DFT results

When the (100) face of LaSeCl in No. 62 (18.8 Å slab) is calculated with r2SCAN+SOC (remark: doubtful: it includes the strain energy of another functional's geometry), the specific surface energy is 0.71 J m-2. When the (100) face of La2Pd4P3 in No. 119 (8.3 Å slab) is calculated with MACE-MPA-0 (machine-learned potential), the specific surface energy is 1.21 J m-2. We ran MACE-MPA-0 (machine-learned potential) on the (001) face of Hf2TiO6 in No. 136 (18.7 Å slab) and found that its specific surface energy is 1.93 J m-2. When the (010) face of La4N2SSe2 in No. 12 (6.0 Å slab) is calculated with GAM (remark: doubtful: it includes the strain energy of another functional's geometry), the specific surface energy is 0.88 J m-2. When the (100) face of Zr2TiSi2 in No. 127 (13.6 Å slab) is calculated with r²SCAN, the specific surface energy is 2.44 J m-2. We ran PET-OMat-S (machine-learned potential) on the (100) face of CeTiGe in No. 139 (4.0 Å slab) and found that its specific surface energy is 0.96 J m-2. We ran r2SCAN+rVV10+SOC on the (110) face of L21 TiPd2In (6.7 Å slab) (remark: doubtful: it includes the strain energy of another functional's geometry) and found that its specific surface energy is 1.68 J m-2. When the (010) face of ordered Mg0.5Cd0.5Te in No. 12 (10.5 Å slab) is calculated with LDA, the specific surface energy is 0.66 J m-2.